SiGe (space group F-43m), Ge knock-on, T = 0 K, 144 atoms, CN = 4 (Si), initial velocity along [0.17 -1 0.01], 48° off the PKA→bonded neighbor vector, impact parameter b = 1.6 Å to Si 4.3 Å ahead
functional: r2SCAN molecular dynamics
maximum displacement of the primary knock-on atom after a recoil of 18.8 eV: 5.69 Å
maximum displacement of the primary knock-on atom after a recoil of 20.6 eV: 6.13 Å

Si (space group Fd-3m), recoiling Si atom, bonded to 4 Si, 144-atom cell at 0 K, kicked about 3° off [110], 37° from pointing at a bonded neighbour, on a line that passes 0.2 Å from the Si atom 3.8 Å ahead
functional: r2SCAN molecular dynamics
maximum displacement of the primary knock-on atom after a recoil of 6.91 eV: 1.81 Å
maximum displacement of the primary knock-on atom after a recoil of 8.29 eV: 2.21 Å
maximum displacement of the primary knock-on atom after a recoil of 9.95 eV: 2.60 Å
maximum displacement of the primary knock-on atom after a recoil of 11.9 eV: 3.01 Å
maximum displacement of the primary knock-on atom after a recoil of 13.1 eV: 3.28 Å
maximum displacement of the primary knock-on atom after a recoil of 14.3 eV: 4.87 Å